Calculated properties

Calculations on La12PdAuIn4 [P-62m] with PBEsol yield a ΘD (elastic) of 164.6 K.

With r²SCAN, we obtain for Pd3 Te4 [C2/m, no. 12] a ΘD (elastic) of 201.8 K.